DFT results

When the solution-phase equilibrium C8H4O4²⁻ + [Ni(H2O)6]²⁺ ⇌ [Ni(C8H4O4)(H2O)5]⁰ + H2O (solvent: water) (ligand, in any protonation state: phthalate) is calculated with ωB97M-V/C-PCM//B3LYP-D4 with no outer waters (remark: the same calculation in ωB97M-V/SMD missed its lab check), the log10 of the binding constant at 25 °C is 20.6. When scandium-doped wurtzite GaN (50% of cation sites) ((0001) layer biaxially strained by +2%, one Ga24Sc24N48 quasirandom cell, no configurational averaging) is calculated with DFT-r2SCAN (remark: the same calculation in r2SCAN+rVV10 missed its lab check), the optical permittivity perpendicular to c is 5.98 and the optical permittivity along c is 6.24. We ran ωB97M-V/SMD//B3LYP-D4 on the In-O bond-breaking reaction in wet etching of In silicate (cluster model [In(OH)3-OSi(OH)3]⁻) by aqueous HF (microsolvated by 3 extra waters, 1 mol/L etchant, metal binds the entering ligand first) (remark: this method missed its lab check; includes the metal's uptake of water; the metal may hold too few waters; forms with a further bridge, which can be much lower, were left out) and found that its Gibbs energy of the product complex relative to the separated reactants (25 °C) is -12.2 kJ/mol. When an In atom (neighbours O at 2.03, 2.09, 2.10, 2.16 and 2.37 Å; nearest metal In at 3.09 Å; 2.66 Å from the defect) at interstitial H (charge +1; as a hydroxyl; nearest metals In at 2.6 Å, In at 2.6 Å, In at 2.7 Å, In at 2.8 Å and Zn at 3.5 Å) in amorphous indium gallium zinc oxide with an atomic ratio of In:Ga:Zn = 5:1:6 is calculated with r²SCAN ΔSCF (remark: not checked against measurements; a learned potential made the glass; includes a lasting rearrangement of the glass; without the cell's charged background, about 0.2 eV higher per unit of positive charge), the core-level In 3d binding-energy shift (relative to its element's mean in the defect-free film) is 0.26 eV. When interstitial O in amorphous InGaZnO4 (cooled at 270 K/ps) (at a site where it rests at charge 0 as a peroxide ion, with O bonded to Ga at 1.90 Å, Ga at 2.04 Å, and O bonded to In at 2.31 Å, Zn at 2.31 Å, In at 2.63 Å, Fermi level at the conduction band minimum, against ½O2) is calculated with DFT-r2SCAN (remark: a learned potential made the glass; not checked against measurements, and a related check on crystals missed; a single hole may be bound too weakly; one site in one model), the formation energy (charge -1) is 0.07 eV. When the reaction Ru(tmm)(CO)3 → Ru(tmm)(CO)2* + CO* (Ru(tmm)(CO)3 = tricarbonyl(trimethylenemethane)ruthenium) at a full inhibitor layer of butylphosphonic acid (bound by BuPO3H2 → PC4H10O3* + H*; 3.8 per nm²), less one molecule per cell, on bare C54-TiSi2(001) (1.57 nm² cell) is calculated with r²SCAN+rVV10 (remark: not checked against measurements; a surface atom is drawn up, over an unknown barrier; the slab has a lower form), the reaction energy (from the separated reactants to the adsorbed products) is 0.05 eV. We ran r²SCAN+rVV10 on one Cr atom on free-standing graphene with a divacancy whose 4 rim atoms are each terminated by one H (at its final position after adsorption) (remark: this method missed its lab check) and found that its distance from the sheet's mid-plane is 2.36 Å. We ran DFT-r2SCAN on a periodically ordered alloy containing 1 Y_Al per 8 Al lattice sites in aluminum nitride AlN [P6_3mc, no. 186] (wurtzite phase, neutral Al7YN8 cell with P3m1 symmetry, sheared on the (10-10) plane in the [-12-10] direction, all other stresses relaxed to zero) and found that its strain normal to the plane (at 1.4% shear strain) is 0.0 %, its strain normal to the plane (at 3.5% shear strain) is 0.2 %, its strain normal to the plane (at 7% shear strain) is 0.6 %, its strain normal to the plane (at 10.5% shear strain) is 1.2 %, its strain normal to the plane (at 14% shear strain) is 1.8 % and its strain normal to the plane (at 17.5% shear strain) is 2.4 %. When the gas-phase electron-impact dissociative ionization e + CF3CHFCHF2 → CHF2CHF⁺ + CF3 + 2e (parent molecule: 1,1,1,2,3,3-hexafluoropropane) is calculated with PBE0-D3(BJ)//ωB97X-D3(BJ), the thermochemical threshold energy at 0 K is 13.13 eV. When HF-induced Ge–H bond breaking in the SiGe model cluster GeH(SiH3)F–H in water (associative pathway, 3 additional explicit waters, etchant concentration 1 mol/L) is calculated with ωB97M-V/SMD//B3LYP-D4 (remark: this method missed its lab check; in ωB97M-V/SMD it lies below a neighboring minimum, so is no barrier from that side), the Gibbs energy of the first transition state relative to the separated reactants (Ge-F forms and 2 H transfers, 25 °C) is 38.2 kJ/mol. When a neutral Ge atom on Si's site in clean Si(111)-2x2, adatom model (1.54 nm² slab cell) is calculated with HSE06-D3(BJ)//r²SCAN+rVV10 (remark: r2SCAN+rVV10 missed its lab check), the segregation energy from the sixth atomic layer to an adatom's place (negative if favourable) is -0.34 eV, the segregation energy from the sixth atomic layer to the top atomic layer (a site that bears an adatom) (negative if favourable) is -0.14 eV, the segregation energy from the sixth atomic layer to the top atomic layer (a threefold site) (negative if favourable) is -0.28 eV, the segregation energy from the sixth atomic layer to the second atomic layer (negative if favourable) is -0.03 eV and the segregation energy from the sixth atomic layer to the third atomic layer (negative if favourable) is -0.02 eV. We ran HSE06 on r²SCAN geometries on an O atom (bonded to 2 Ga and 1 Zn at 1.83 to 1.98 Å) (the higher in coupling of 2 such) in non-crystalline Ga-Zn oxide of metal composition Ga:Zn = 1:1 (quenched structure 1, no defects) (remark: such values missed their lab check; a learned potential made the glass) and found that its quadrupole coupling C_Q of ¹⁷O is 5.95 MHz. When a Zn atom (bonded to 4 O; 3.97 Å from the defect) at an O vacancy holding one H (charge -1; as H on metal; the missing O was bonded to 1 In, 1 Ga and 2 Zn; nearest metals Zn at 1.6 Å, In at 1.6 Å, Zn at 2.1 Å, Zn at 2.4 Å and Ga at 2.9 Å) in amorphous In-Ga-Zn oxide (In:Ga:Zn = 1:1:4) is calculated with DFT-r2SCAN (remark: such values missed their lab check; a learned potential made the glass; it may ionize in a larger cell; metals trap two of the electrons, and in HSE06 such forms are almost never as stable as charge +1; the sign means little, as η is near 1), the quadrupole coupling C_Q of ⁶⁷Zn is 30.4 MHz and the field-gradient asymmetry η is 1. We ran a collision-limit estimate on PBE0-D3(BJ) on the gas-phase reaction GeMe3(acac) → GeMe2(acac) + Me (acac: acetylacetonato) (remark: not checked against measurements) and found that its log10 of an upper bound on the high-pressure rate constant in s⁻¹ (200 °C) is -7.6, its log10 of an upper bound on the high-pressure rate constant in s⁻¹ (300 °C) is -3.2 and its log10 of an upper bound on the high-pressure rate constant in s⁻¹ (400 °C) is -0.1. When MoCl4* on H-precovered Mo(110), 5.3 H nm⁻² (simulation cell of 1.12 nm² in the surface plane) is calculated with rev-vdW-DF2 (remark: this method missed its lab check on clean surfaces; it may split as it lands), the adsorption energy (negative if bound) is -5.72 eV. When Y on Al's site in zinc-blende AlP [F-43m] (neutral) is calculated with DFT-r2SCAN, the on-site force constant of Y (in any direction) is 11.0 eV/Å². We ran DFT-PBEsol on the band of the torsion of OH bonded to Si (mixed with the bend of OH bonded to Hf; one mode per cell) at the reacting site after the step Hf-O-H* + SiH3(NiPr2) → Hf-O-SiH3* + HNiPr2 (earlier: HfCl4 binds at O-H and loses Cl as HCl, then H2O replaces the grafted group's Cl with OH, releasing HCl (three times)) on (101)-oriented alpha-cristobalite SiO2 with 4.9 Q3 Si-OH surface sites per nm² (lateral cell size 1.6 nm²) (remark: not checked against measurements; the product may have lower forms; rough, from few k-points) and found that its infrared intensity (per cell, summed over both in-plane directions) is 34 km/mol. We ran PW6B95-D3(BJ)//ωB97X-D3(BJ) on the gas-phase reaction Si(OCH3)3(CH2CH2CH3) + Si(NH2)4 → Si(NH2)3(NHSi(OCH3)2(CH2CH2CH3)) + CH3OH (second reactant: a molecular model of an amino group; surface modeled: silicon nitride) (remark: not checked against measurements) and found that its reaction enthalpy at 298 K is 29.7 kJ/mol. When a free pair of neutral lithium and molybdenum atoms (ΔE = E_pair − ΣE_atom, lowest electronic state identified) is calculated with scalar-relativistic MP2 (remark: not checked against measurements), the interaction energy (1.4 Å apart) is 6.171 eV and the interaction energy (1.5 Å apart) is 4.701 eV. When an O atom (neighbours Ga at 1.82 Å (which has 3 O), Zn at 1.93 Å (4 O), Zn at 2.09 Å (4 O); 2.88 Å from the defect) at an O vacancy (charge +1; the missing O was bonded to 1 Ga and 3 Zn; nearest metals Ga at 1.7 Å, Zn at 1.9 Å, Zn at 2.2 Å, Zn at 2.7 Å and Zn at 3.3 Å) in non-crystalline Ga-Zn oxide of metal composition Ga:Zn = 1:5 is calculated with HSE06 on r²SCAN geometries (remark: not checked against measurements; a learned potential made the glass; the structure isn't a minimum in HSE06; this form is never the stable one in HSE06), the isotropic ¹⁷O hyperfine coupling is -27.0 MHz, the principal ¹⁷O hyperfine value (smallest in size) is -11.6 MHz, the principal ¹⁷O hyperfine value (middle in size) is -11.7 MHz and the principal ¹⁷O hyperfine value (largest in size) is -57.7 MHz. When the S_Si–Al_Si pair in diamond cubic Si (charge 0, spin 1/2, about Cs symmetry, nucleus: Si with 4 Si at 2.35 to 2.36 Å, 5.78 Å from the atom with the most spin) is calculated with DD-PBE0 on HSE06 geometries, the net spin on the atom (in its Voronoi cell) is 0.014 electrons. We ran PBEsol ΔSCF on r²SCAN geometries on an O atom (bonded to 4 Hf at 2.18 to 2.65 Å; 2.1 Å from the defect's centre; 3.8 Å into the monoclinic HfO2(010) from the electrode's outer plane) at interstitial H (1.7 Å into the monoclinic HfO2(010) from the electrode's outer plane) in a stack of (010)-oriented monoclinic HfO2 between two (001)-oriented TiN electrodes (remark: atoms' shifts narrowly missed their lab check; one small model of the interface; the stack has a lower, rebuilt form; includes a wider rearrangement of the stack; atoms move off their sites; the shift's zero is unsure by a few tenths of an eV) and found that its core-level O 1s binding-energy shift (relative to the mean line 3 to 5.5 Å from the metal in the monoclinic HfO2(010) without the defect) is -0.42 eV, its initial-state part of the O 1s shift (relative to the mean line 3 to 5.5 Å from the metal in the monoclinic HfO2(010) without the defect) is 0.01 eV and its final-state (screening) part of the O 1s shift (relative to the mean line 3 to 5.5 Å from the metal in the monoclinic HfO2(010) without the defect) is -0.43 eV. We ran r²SCAN with half a core hole on an O atom (neighbours In at 2.01 Å (which has 6 O), In at 2.05 Å (6 O), In at 2.22 Å (5 O)) in amorphous indium gallium zinc oxide with an atomic ratio of In:Ga:Zn = 10:1:1 (quenched sample no. 4, free of defects, convolved with a 1 eV broadening function, energies calibrated on the observed peak of ZnO) (remark: not checked against measurements; a learned potential made the glass) and found that its peak cross-section of the O K-edge absorption (1st of 3 peaks) is 1.05 Mb, its peak cross-section of the O K-edge absorption (2nd of 3 peaks) is 0.81 Mb and its peak cross-section of the O K-edge absorption (3rd of 3 peaks) is 0.62 Mb. When the reaction O-H* + AlMe2(OiPr) → O-AlMe(OiPr)* + CH4 (AlMe2(OiPr) = isopropoxodimethylaluminium) at a full inhibitor layer of acetylacetone (enol) (bound by Hacac + OH* → C5H7O2* + H2O; 3.6 per nm²), less one molecule per cell, on amorphous Al2O3 with 7.2 OH per nm² (1.11 nm² cell) is calculated with ωB97M-V//r²SCAN+rVV10 (remark: not checked against measurements; one patch of a glass that a learned potential made; the slab has a lower form), the transition-state energy (relative to the separated reactants) is -0.41 eV, the activation barrier (from the adsorbed state) is 1.17 eV, the shift of the transition-state energy by the inhibitor (inhibited less uninhibited surface, each at its best site) is 1.33 eV, the reaction energy (from the separated reactants to the adsorbed products) is -1.69 eV and the reaction energy (from the separated reactants to the separated products) is -1.57 eV. When the elementary step MoOCl4* + SiI3* → MoOCl3* + SiClI3* on Si-terminated tetragonal MoSi2(112) is calculated with RPBE//rev-vdW-DF2 (remark: the surface itself rearranges; a much lower path may exist), the activation barrier from the separately adsorbed reactants is 1.75 eV. When a C atom (in C2H5Al; bonded to 3 H and C) of reacted AlEt3 (split into C2H5Al (on Co and Si) and 2 × C2H5 (on Si)) on clean CoSi2(111) surface with Si–Co–Si trilayer termination (coverage 0.91 × 10¹⁴ cm⁻²) is calculated with r²SCAN+rVV10 (remark: other products may be lower), the bond length C-H is 1.09 Å, the bond length C-C is 1.53 Å and the height above the adsorbate-free surface's top heavy atom is 3.7 Å. When a Ga atom (bonded to 4 O; 2.86 Å from the defect) at interstitial H (charge +1; as a hydroxyl; nearest metals Ga at 2.4 Å, Ga at 2.6 Å, In at 2.6 Å, Ga at 2.8 Å and Ga at 2.9 Å) in amorphous indium gallium zinc oxide with an atomic ratio of In:Ga:Zn = 1:4:1 is calculated with DFT-r2SCAN (remark: such values missed their lab check; a learned potential made the glass; includes a lasting rearrangement of the glass), the quadrupole coupling C_Q of ⁷¹Ga is 25.4 MHz and the field-gradient asymmetry η is 0.08. We ran r²SCAN-D4/SMD//B3LYP-D4 on OH⁻ attack on a Ge(OH)3-OGe(OH)3 cluster representing GeO2 with Ge–O bond rupture in aqueous medium (associative pathway, 3 additional explicit waters, etchant concentration 1 mol/L) (remark: this method missed its lab check) and found that its Gibbs energy of the reactant complex relative to the separated reactants (25 °C) is -36.7 kJ/mol, its Gibbs energy of the first transition state relative to the separated reactants (Ge-O forms and H transfer, 25 °C) is -22.2 kJ/mol, its Gibbs energy of the intermediate relative to the separated reactants (adduct, 25 °C) is -43.0 kJ/mol, its Gibbs energy of the second transition state relative to the separated reactants (Ge-O breaks, 25 °C) is -7.5 kJ/mol and its Gibbs energy of the product complex relative to the separated reactants (25 °C) is -31.6 kJ/mol. We ran B3LYP-D4/C-PCM with no outer waters on [Fe(C2H3O3)(H2O)4]²⁺ in aqueous solution (octahedral, sextet, ligand bound by 1 alcohol O and 1 carboxyl O, protonated at carboxyl O; ligand, in any protonation state: glycolate) and found that its bond length from Fe to the ligand's alcohol O is 1.849 Å, its bond length from Fe to the ligand's carboxyl O is 2.144 Å, its shortest bond length from Fe to water is 2.066 Å and its longest bond length from Fe to water is 2.102 Å. We ran rev-vdW-DF2//r²SCAN+rVV10 on the reaction [C2H3O2]* + MoCl5 → Cl* + [C2H3O2]MoCl4* at a full inhibitor layer of acetic acid (bound by AcOH + OH* → C2H3O2* + H2O; 4.1 per nm²), less one molecule per cell, on amorphous TiO2 surface bearing 4.1 OH groups per nm² (lateral cell area: 1.46 nm²) (remark: not checked against measurements; one patch of a glass that a learned potential made; other bonds change too) and found that its reaction energy (from the separated reactants to the adsorbed products) is -0.51 eV. We ran r²SCAN+rVV10 on the reaction Ga(CH3)3* → Ga(CH3)3(g) at the added Ga atom (originally bonded to 6 F) on GaF3(01-12) with one added GaF3 unit (lateral cell area of 2.01 nm²) (remark: not checked against measurements; a state may be metastable) and found that its desorption energy of the etch product is 2.11 eV. We ran PBEsol ΔSCF on r²SCAN+rVV10 geometries on a C atom (in C5HF6O2; bonded to H and 2 C) of reacted hexafluoroacetylacetone (enol) (split into C5HF6O2 (on Hf) and H (on O)) on amorphous HfO2 bearing 6.7 OH groups per square nanometer (coverage 0.84 × 10¹⁴ cm⁻²) (remark: its lab check passed, but had no case like this; one small patch, and a learned potential made the glass; other products may be lower) and found that its core-level C 1s binding energy (from the vacuum level of the adsorbate-free surface, calibrated to one measured line) is 289.33 eV.